DFT results

crystal & symmetry & method & remark & energy of mixing ΔE$_{mix}$ (reference states: MoS$_3$ and WS$_3$, both in space group Imma) [meV per atom] \\
\hline
MoWS6 & C2/m & GFN1-xTB (tight binding) & doubtful: the cell and its end members may not have kept one structure & -10.94 \\